Computed values

crystal & space group & method & result \\
\hline
V5W2Mo4 & C2/m & DFT-r2SCAN & elastic tensor component C$_{11}$ 402 GPa; elastic tensor component C$_{12}$ 160 GPa; elastic tensor component C$_{13}$ 169 GPa; elastic tensor component C$_{22}$ 414 GPa; elastic tensor component C$_{23}$ 165 GPa; elastic tensor component C$_{33}$ 398 GPa \\
hexagonal Na3P & P63/mmc & r2SCAN shifted to the HSE06 gap & calculated offset of the absorption onset above the band gap 0.05 eV; photon energy at which the direct absorption coefficient reaches 10 μm⁻¹ 2.49 eV; α at 589 nm (direct transitions only) 7.6 per μm; theoretical maximum power conversion efficiency of a 0.5 μm thick solar cell from direct absorption 30.6 % \\
GaZn$_{6}$Rh$_{2}$ & C2/m & DFT-r2SCAN & unscreened Drude plasma energy 5.90 eV; lowest bare plasma energy over all polarisations 4.96 eV; lowest plasmon excitation energy 15.06 eV; solar absorptance α$_{s}$ (opaque) 38 %; visible light transmittance of a 10 nm film 26 %; width of the hyperbolic frequency range 0.00 eV \\
DyTlTe$_{2}$ & R-3m & r2SCAN+rVV10 & m$_{e}$* 0.56 m_0 \\